Simulation summary

harmonic transition-state theory on optB88-vdW//rev-vdW-DF2 predicts that dissociation of adsorbed cyclo[CH(SiCl3)CHCHCHCH] into adsorbed Cp and adsorbed SiCl3 on Ru/Si-terminated CsCl-type RuSi(110) (remark: the same calculation in rev-vdW-DF2 missed its lab check on barriers) has a log₁₀ of the forward rate constant kf (s⁻¹) at 200 °C of -3.8, a log₁₀ of the forward rate constant kf (s⁻¹) at 300 °C of -0.7, a log₁₀ of the forward rate constant kf (s⁻¹) at 400 °C of 1.5, a log10 kb (s⁻¹ per site, unit coverages) at 300 °C of -7.4 and a log10 of the fraction of gas-phase collisions with the surface that lead to reaction at 300 °C of -8.4.